| Crystal | Case | Method | Minimum Ge–O interatomic distance in charge state +1 [Å] | Δr(Ge) from the lattice site, q = +1 [Å] | Minimum Ge–O interatomic distance in charge state -1 [Å] | Δr(Ge) from the lattice site, q = -1 [Å] |
|---|---|---|---|---|---|---|
| bixbyite lanthanum sesquioxide | germanium at the lanthanum position (Ge(La)), site 8a, first coordination shell 6 × O, average site–O distance 2.45 Å | r2SCAN | 1.80 | 0.63 | 1.98 | 0.51 |